Simulation summary

r2SCAN+rVV10 gives VSbTe<sub>4</sub> (C2/m) a M<sub>tot</sub> (monolayer) of 1.51 μB per formula unit, a geometric thickness of one layer (without vdW radii) of 3.45 angstrom, a lattice strain on going from bulk to free-standing monolayer of -0.9 %, an interlayer spacing in the crystal of 6.55 angstrom and a shortest distance between atoms in adjacent layers of 3.82 angstrom. r2SCAN+rVV10 predicts that CrTiSe<sub>4</sub> (P2/m) has a M<sub>tot</sub> (monolayer) of 2.42 μB per formula unit, a geometric thickness of one layer (without vdW radii) of 3.11 angstrom, an interlayer spacing in the crystal of 6.25 angstrom and a shortest distance between atoms in adjacent layers of 3.71 angstrom. r2SCAN+rVV10 gives Ba<sub>4</sub>PdPt (C2/m) a M<sub>tot</sub> (monolayer) of 0.40 μB per formula unit, a geometric thickness of one layer (without vdW radii) of 3.31 angstrom, an interlayer spacing in the crystal of 7.52 angstrom and a shortest distance between atoms in adjacent layers of 4.86 angstrom. r2SCAN+rVV10 gives Co<sub>2</sub>Se<sub>2</sub>BrCl (Pmm2) a M<sub>tot</sub> (monolayer) of 0.07 μB per formula unit, a geometric thickness of one layer (without vdW radii) of 5.31 angstrom, a lattice strain on going from bulk to free-standing monolayer of -0.3 %, an interlayer spacing in the crystal of 7.40 angstrom and a shortest distance between atoms in adjacent layers of 3.61 angstrom. r2SCAN+rVV10 predicts that Mn<sub>2</sub>NbS<sub>6</sub> (C2/m) has a M<sub>tot</sub> (monolayer) of 5.35 μB per formula unit, a geometric thickness of one layer (without vdW radii) of 2.97 angstrom, an interlayer spacing in the crystal of 5.90 angstrom and a shortest distance between atoms in adjacent layers of 3.51 angstrom. r2SCAN+U+rVV10 predicts that CoMnBr<sub>4</sub> (C2/m) has a M<sub>tot</sub> (monolayer) of 8 μB per formula unit, a geometric thickness of one layer (without vdW radii) of 3.00 angstrom, a lattice strain on going from bulk to free-standing monolayer of 0.0 %, an interlayer spacing in the crystal of 6.19 angstrom and a shortest distance between atoms in adjacent layers of 3.85 angstrom. r2SCAN+rVV10 predicts that Mn<sub>2</sub>CrS<sub>6</sub> (C2/m) has a M<sub>tot</sub> (monolayer) of 8.15 μB per formula unit, a geometric thickness of one layer (without vdW radii) of 2.72 angstrom, an interlayer spacing in the crystal of 5.64 angstrom and a shortest distance between atoms in adjacent layers of 3.52 angstrom. r2SCAN+rVV10 predicts that Ce2NiSiI2 (P3m1) has a M<sub>tot</sub> (monolayer) of 2 μB per formula unit, a geometric thickness of one layer (without vdW radii) of 8.10 angstrom, a lattice strain on going from bulk to free-standing monolayer of 0.0 %, an interlayer spacing in the crystal of 11.50 angstrom and a shortest distance between atoms in adjacent layers of 4.18 angstrom. r2SCAN+rVV10 predicts that MnTaSe<sub>4</sub> (P2/m) has a M<sub>tot</sub> (monolayer) of 3.87 μB per formula unit, a geometric thickness of one layer (without vdW radii) of 3.09 angstrom, an interlayer spacing in the crystal of 6.08 angstrom and a shortest distance between atoms in adjacent layers of 3.67 angstrom. r2SCAN+rVV10 gives Mn<sub>2</sub>Se<sub>2</sub>S (R-3m) a M<sub>tot</sub> (monolayer) of 8 μB per formula unit, a geometric thickness of one layer (without vdW radii) of 5.91 angstrom, a lattice strain on going from bulk to free-standing monolayer of -0.5 %, an interlayer spacing in the crystal of 8.91 angstrom and a shortest distance between atoms in adjacent layers of 3.67 angstrom. r2SCAN+rVV10 predicts that MnCrTe<sub>4</sub> (P2/m) has a M<sub>tot</sub> (monolayer) of 5.54 μB per formula unit, a geometric thickness of one layer (without vdW radii) of 3.24 angstrom, a lattice strain on going from bulk to free-standing monolayer of -4.4 %, an interlayer spacing in the crystal of 5.94 angstrom and a shortest distance between atoms in adjacent layers of 3.68 angstrom. r2SCAN+rVV10 gives CrSBr (Pmmn) a M<sub>tot</sub> (monolayer) of 3 μB per formula unit, a geometric thickness of one layer (without vdW radii) of 5.61 angstrom, a lattice strain on going from bulk to free-standing monolayer of -0.2 %, an interlayer spacing in the crystal of 7.96 angstrom and a shortest distance between atoms in adjacent layers of 3.80 angstrom.